α-quartz SiO2 (P3221), B on Si's site, in its lowest form at each charge by HSE06 (remark: not checked against measurements) => relaxation volume of the defect with charge 0 -5.9 Å^3
a-InGaZnO4 at a low density of 5.24 g/cm³, O atom (neighbours Ga at 1.92 Å (which has 4 O), In at 2.16 Å (4 O), In at 2.37 Å (6 O), Zn at 2.37 Å (4 O); 2.19 Å from the defect) at an O vacancy (charge +2; the missing O was bonded to 1 In and 2 Ga; nearest metals Ga at 1.9 Å, Ga at 2.0 Å, In at 2.6 Å, In at 3.0 Å and Zn at 3.5 Å) by r2SCAN ΔSCF (remark: not checked against measurements; a learned potential made the glass; without the cell's charged background, about 0.2 eV higher per unit of positive charge) => O 1s core-level shift (CLS) from the mean O binding energy in the pristine film 0.56 eV
ferroelectric orthorhombic HfO2, (v_O + v_O) complex, most favourable atomic arrangement for each defect charge by HSE06 (remark: the pair may not be bound; not checked against measurements) => ∂E^f/∂ε_biax, (001) plane, tensile ε > 0, q = +4, E_F = VBM 36 meV/%, strain sensitivity of the charged-state formation energy at the VBM, q = +4, uniaxial tensile stress along [100], signed per unit tensile strain 14 meV/%
O at the Σ13 (31-40)[0001] symmetric tilt grain boundary in hcp Ru, solute at the most compressed Ru site of the GB, 1 atom per 0.83 nm² by r2SCAN (remark: this method missed its lab check; the solute relaxes over 1 Å off that site) => E_seg vs. interstitial solute in bulk Ru (E_seg < 0: segregation favored) -0.98 eV
reaction TaH3(Cp)* → TaH3* + (Cp)* on N-terminated ε-TaN(10-11) by RPBE//rev-vdW-DF2 (remark: a much lower path may exist; DFT didn't follow the whole path) => activation barrier relative to the adsorbed reactant 2.11 eV
the gas-phase abstraction RuF5 + SiH3 → RuF4 + SiH3F by r2SCAN-D4//ωB97X-D3(BJ) (remark: the same calculation in ωB97M-V missed its lab check on transition metals' reaction enthalpies) => enthalpy change of the reaction at 298 K -319.8 kJ mol⁻¹
interstitial Ge in a-SiN:H with 20 at.% H, q = 0 e, averaged over the simulation cells by DD-PBE0 on r2SCAN geometries (remark: not checked against measurements; the glass is a bond-switching model; a lower path may be missing; the guest binds to a flaw of the glass in some cells) => barrier to diffuse 10 Å from its lowest-energy site 2.98 eV
adsorbate-free Mo (110) facet, C atom (bonded to H and 2 C, and to Mo of the surface; C-C 1.45 Å, C-surface Mo 2.20 Å; one of 3 alike) of intact adsorbed aniline, θ = 0.89 nm⁻² by PBEsol ΔSCF on r2SCAN+rVV10 geometries (remark: its lab check passed, but had no case like this) => C 1s binding energy (referenced to the Fermi level, calibrated to one measured line) 284.39 eV
β-Si3N4(0001) slab capped with 6.0 NH2/nm² and 6.0 NH/nm², etch step (*N)2(*NH)GeF + H2O(g) → (*N)2GeF(OH)···*NH2 (H2O adding across the Ge-N back bond (to *NH); Ge in place of the reacting Si atom), A_cell = 1.50 nm² by transition-state theory on RPBE//r2SCAN+rVV10 (remark: r2SCAN+rVV10 missed its lab check on barriers) => log base 10 of the number of barrier crossings per second per open site from the gas at 25 °C and 1 Torr -24.9, log base 10 of the number of barrier crossings per second per open site from the gas at 250 °C and 1 Torr -13.5, log base 10 of the number of barrier crossings per second per open site from the gas at 600 °C and 1 Torr -7.4, log10 of the rate constant in s⁻¹ for reaction from the adsorbed state at 25 °C -17.5
Cu (#225), free-standing [100] NW (diameter 0.75 nm), 14 atoms per unit cell by r2SCAN (remark: this method missed its lab check on elements' work functions) => Φ 4.08 eV
Ni(CH3CH(CH3)NCHCHNC(CH3)CH3) adsorbed on Ni/Si-terminated NiSi(111) by rev-vdW-DF2 => minimum adsorbate–surface Ni–Si distance 2.20 Å, shortest adsorbate-surface Ni-Ni bond length 2.60 Å, minimum adsorbate–surface C–Si distance 1.99 Å, minimum adsorbate–surface N–Si distance 1.82 Å, d_max(C-C) within the adsorbate 1.53 Å, longest C-N bond length in the adsorbate 1.52 Å
the aqueous cleavage of the Si-O bond of SiH(SiH3)2-OH (a cluster model of silicon) by HF with H3O⁺, 3 further explicit waters, etchant at 1 mol/L, its parts already together, associative path by ωB97M-V/SMD//B3LYP-D4 (remark: this method missed its lab check; no saddle was found, so a constrained structure stands in for it) => TS2 electronic energy (Si-O bond breaks, vs. free reactants) -31.0 kJ mol⁻¹
diamond cubic Si (Fd-3m), interstitial Rh, charge 0, spin 1/2, about C2v symmetry, nucleus: Si with 4 Si at 2.32 to 2.40 Å and 1 Rh at 2.41 Å, 2.41 Å from the atom with the most spin, mean of 2 alike by HSE06 (remark: sensitive to the k-mesh) => integrated spin magnetization in the atom's Voronoi volume 0.057 electrons, integrated s spin density inside the atomic PAW sphere 0.001 electrons, net p-electron spin within the atom's projector augmented-wave sphere 0.026 electrons, integrated d spin density inside the atomic PAW sphere -0.001 electrons
gas-phase ion-pair formation e⁻ + nBu → 1-C4H8⁺ + H⁻ + e⁻, parent molecule: butyl radical by ωB97M-V//ωB97X-D3(BJ) (remark: not checked against measurements) => 0 K thermochemical threshold energy 9.93 eV
e + Ga(NH3) → NH3+ + Ga- + e (ion-pair production, gas phase) by CCSD(T)//ωB97X-D3(BJ) (remark: not checked against measurements; an atom's spin-orbit lowering may be too small) => 0 K thermochemical threshold energy 10.20 eV
CCCCC(a) → CCC(a) + C2(a) at the Si-terminated WSi2(112) surface, tetragonal polymorph by harmonic transition-state theory on RPBE//rev-vdW-DF2 (remark: the surface itself rearranges) => log₁₀ of the forward rate constant k_f (s⁻¹) at 200 °C -5.8, log₁₀ of the forward rate constant k_f (s⁻¹) at 300 °C -2.4, log₁₀ of the forward rate constant k_f (s⁻¹) at 400 °C 0.0, log10 of the reverse rate constant in s⁻¹ at 300 °C, per site at unit coverages 1.9